Q: What does GGA-PBE give for a neutral vacancy on the phosphorus sublattice (V_{P}) in NbPO5 (space group P4/nmm) (28-atom supercell)?
A: The total spin moment per cell is 5 μB and the maximum local spin moment is 0.916 μB.

Q: What does GGA-PBE give for a neutral vacancy on the arsenic sublattice (V_{As}) in ordered AlP0.5As0.5 (space group P3m1) (36-atom supercell) (remark: doubtful)?
A: The total spin moment per cell is 0.332 μB and the maximum local spin moment is 0.018 μB.

Q: What does HSE give for a neutral vacancy on the antimony sublattice (V_{Sb}) in BiSbSeTe2 (space group P-1) (30-atom supercell) (remark: doubtful)?
A: The total spin moment per cell is 1 μB.

Q: What does r2SCAN+rVV10 give for an antimony substitutional on selenium (Sb_{Se}) in ordered GaSe0.5S0.5 (space group P-6m2) (1 of 8 replaced) (remark: doubtful)?
A: The total spin moment per cell is 0.376 μB and the maximum local spin moment is 0.096 μB.

Q: What does DFT-LDA give for Fe substituting for Ni in IrCo2NiAl4 (space group P4/mmm) (1 in 4) (remark: doubtful)?
A: The total spin moment per cell is 0.003 μB.

Q: What does GGA-PBEsol give for a neutral vacancy on the zinc sublattice (V_{Zn}) in ordered Mg0.2Zn0.8O (space group I-4) (30-atom supercell)?
A: The total spin moment per cell is 1.9 μB and the maximum local spin moment is 0.226 μB.

Task: estimate the r²SCAN result for a neutral vacancy on the aluminum sublattice (V_{Al}) (site 3 of 3) in Na7Al3O8 (space group P-1) (36-atom supercell).
Answer: total spin moment per cell 3 μB and maximum local spin moment 0.834 μB

Task: estimate the PBE+D3(BJ) result for a germanium substitutional on gallium (Ge_{Ga}) (site 1 of 4) in ordered GaTe0.75S0.25 (space group P3m1) (-2% (0001) epitaxial strain, dopant fraction 1/16) (remark: doubtful).
Answer: total spin moment per cell 0.211 μB and maximum local spin moment 0.018 μB

Q: What does r²SCAN give for a boron substitutional on silicon (B_{Si}) (site 3 of 5) in PbSi5C6 (space group P3m1) (1 of 15 replaced) (remark: doubtful)?
A: The total spin moment per cell is 0.360 μB and the maximum local spin moment is 0.052 μB.

Q: What does GGA-PBE give for a nitrogen substitutional on oxygen (N_{O}) in K2BiNbO6 (space group Fm-3m) (1 of 18 replaced) (remark: doubtful: the moment doesn't fit the electron count, so bands are partly filled on this k-mesh)?
A: The total spin moment per cell is 1.147 μB and the maximum local spin moment is 0.594 μB.

Task: estimate the vdW-DF result for P substituting for O (5-fold site) in RbLaTiO4 (space group I4mm) (1 in 20).
Answer: total spin moment per cell 1 μB and maximum local spin moment 0.716 μB

Task: estimate the PBE+D3(BJ) result for a neutral Ga interstitial in wurtzite GaN (space group P63mc) (36-atom cell).
Answer: total spin moment per cell 0.923 μB and maximum local spin moment 0.285 μB

Q: What does GGA-PBE give for a neutral phosphorus antisite on the silicon site (P_{Si}) in Cs2SiAsP (space group Ima2) (30-atom supercell)?
A: The total spin moment per cell is 0.995 μB and the maximum local spin moment is 0.237 μB.

Q: What does r²SCAN give for a fluorine substitutional on oxygen (F_{O}) in CsAuO (space group I4/mmm) (F doping level: 25%)?
A: The total spin moment per cell is 1 μB and the maximum local spin moment is 0.163 μB.

Task: estimate the PBE+D3(BJ) result for a phosphorus substitutional on sulfur (P_{S}) (2-fold site) in Sb2S3 (space group Pnma) (P doping level: 4.17%).
Answer: total spin moment per cell 0.998 μB and maximum local spin moment 0.221 μB

Task: estimate the HSE result for Zn substituting for Al (site 1 of 2) in YScAl2N4 (space group P2/m) (1 in 8) (remark: doubtful).
Answer: total spin moment per cell 0.500 μB and maximum local spin moment 0.069 μB